First-principles data

formula	symmetry	system	method	remark	result
Cd1 Pb2 Se4 Sn1	P2/m, monoclinic	Al_Cd, substituted fraction x = 1/4	r2SCAN	-	a 7.407 Å; b 4.213 Å; lattice constant c 7.409 Å; average distance from the dopant site to its 6 nearest neighbors 2.720 Å; relative change in volume per atom 0.166 %
S2 Sn1 Sr1	Pmn21, orthorhombic	(010) facet, 11.8 Å thick film	PBEsol	-	VBM depth below vacuum 2.93 eV
LiNbO3-type ZnSnO3	-	Pd_Zn, substituted fraction x = 1/8	optB86b-vdW	-	total spin magnetic moment of the cell 1.987 Bohr magnetons; maximum atom-resolved spin moment 1.209 Bohr magnetons
F2 Fr3 H1	P-3m1, trigonal	-	PBEsol	-	cell volume per atom 29.5 Å³/atom
B4 O7 Pb1	Pmn21, orthorhombic	P_O (site 1 of 4), substituted fraction x = 1/28	LDA	-	theoretical E_gap (HOMO-LUMO) 0.263 eV
CoNi2Te2	Ibam	(010) surface, 10.4 Å film	r2SCAN+rVV10	-	work function φ 4.45 eV
Ba2In2O5	P4/mmm	Hg substituting for In, 1 in 8	LDA	doubtful: the moment doesn't fit the electron count, so bands are partly filled on this k-mesh	theoretical E_gap (HOMO-LUMO) 0.000 eV
Nb3 Rh1	Pm-3n, cubic	W_Nb, substituted fraction x = 1/24	HSE06	-	electronic density of states near the Fermi level (within about 0.4 eV) 0.584 states/eV per atom
Be1 Hg2 Te5 Zn2	P1, triclinic	-	r2SCAN	-	cell volume per atom 29.7 Å³/atom
As4 B1 Ga7 Sb4	Amm2, orthorhombic	S_As (site 1 of 3), substituted fraction x = 1/8	r2SCAN+D3(BJ)	-	theoretical largest energy gap near the Fermi level 0.305 eV; theoretical E_gap (HOMO-LUMO) 0.000 eV
Ge1 Hf1 Pt1	P-62m, hexagonal	(10-10) facet, 11.6 Å thick film	r2SCAN+SOC	-	work function φ 3.89 eV
S1 V1	P-6m2, hexagonal	(11-20) facet, 9.3 Å thick film	r2SCAN	doubtful	electronic density of states near the Fermi level (within about 0.2 eV) 0.507 states/eV per atom; near-E_F spin polarization -9.23 %; maximum atom-resolved spin moment 2.025 Bohr magnetons
Al1 Nb1 O4	I41md, tetragonal	(110) facet, 9.1 Å thick film	r2SCAN	-	VBM depth below vacuum 8.06 eV
Cd2 Mg1 Te7 Zn4	R3m, rhombohedral	neutral Mg_Zn (site 4 of 4), 42-atom supercell, referenced to the pure elements	r2SCAN	-	energy of formation -1.01 eV
Cl3 Cs1 Ga1	P-1, triclinic	(010) facet, 19.9 Å thick film	HSE06	-	theoretical bandgap energy 5.03 eV
C2 Mo2 Nb1 Ta1	P3m1, trigonal	-	r2SCAN+SOC	-	electronic density of states near the Fermi level (within about 0.4 eV) 0.370 states/eV per atom
Pt2In3	P-3m1	-	vdW-DF3-opt1	-	electronic density of states near the Fermi level (within about 0.4 eV) 0.251 states/eV per atom
Hf2 Rh1 Ru1	Fm-3m, cubic	-	r2SCAN+SOC	-	electronic density of states near the Fermi level (within about 0.4 eV) 0.700 states/eV per atom
LaPtI	-	sheet	PBEsol	-	E_vac − E_CBM 3.92 eV
F6 Li1 P1	Fm-3m, cubic	-	HISS	-	theoretical E_g^dir 11.70 eV
CsCl-type TiRu	-	Mo_Ti, substituted fraction x = 1/16	optPBE-vdW	-	electronic density of states near the Fermi level (within about 0.4 eV) 0.453 states/eV per atom
Cs1 H6 Li2 N3	Cmcm, orthorhombic	P_N (5-fold site), substituted fraction x = 1/12	TASK	-	theoretical largest energy gap near the Fermi level 4.454 eV; theoretical E_gap (HOMO-LUMO) 4.454 eV
Ge7 Sn5	P3m1, trigonal	neutral V_Ge (site 7 of 7), 36-atom host supercell, Sn-rich regime	r2SCAN	-	energy of formation 2.03 eV
In1 Ni6 Sb1	P-6m2, hexagonal	neutral V_Ni (site 1 of 2), 24-atom supercell, referenced to the pure elements	rMS-RPBEl	doubtful: it includes the strain energy of another functional's geometry	energy of formation 0.81 eV
Nb5 S2	P-1, triclinic	neutral V_Nb (13-fold site), 28-atom host supercell, Nb-rich regime	AM05	doubtful: it includes the strain energy of another functional's geometry	energy of formation 2.04 eV
Pb1 S1 Sn1 Te1	Cm, monoclinic	(010) facet, 10.7 Å thick film	r2SCAN+rVV10	-	E_vac − E_CBM 3.90 eV
Al5As3Se3	Pm	neutral Al vacancy (next to 4 As), 33-atom cell, from the pure elements	LDA	doubtful: it includes the strain energy of another functional's geometry	energy of formation 4.39 eV
F3 Sn1	Fm-3m, cubic	Pb_Sn (site 2 of 2), substituted fraction x = 1/8	r2SCAN	doubtful: it includes the strain energy of another functional's geometry	ΔE_sub -0.79 eV
Cu3 Mg2 Ni1	R-3m, rhombohedral	neutral Ni_Cu, 24-site supercell	vdW-DF-cx	-	electronic density of states near the Fermi level (within about 0.4 eV) 0.470 states/eV per atom
Pd5Pt7Al4	Amm2	-	EAM (force field)	doubtful	transverse sound velocity v_t of the polycrystalline aggregate 2.041 km/s; elastic-constant Debye temperature T_D 278.7 K
Ag4 Al1 Cu4	Cm, monoclinic	-	PBEsol	-	formation energy from the elements 0.02 eV per atom
Ir2InO6	P-31m	(11-20) surface, 5.1 Å film	r2SCAN	doubtful	maximum atom-resolved spin moment 0.648 Bohr magnetons